First-principles data

* cubic ZrRhCuIn(110) surface (space group F-43m, No. 216), 4.5 Å thick: DFT (r2SCAN) surface energy 1.54 J/m2